Calculated properties

According to r2SCAN meta-GGA, Mg3ZnSe3Te (space group Pm) (on the lattice of Cd3ZnSe3Te) has a computed lowest direct band-gap energy E_dir of 2.298 eV.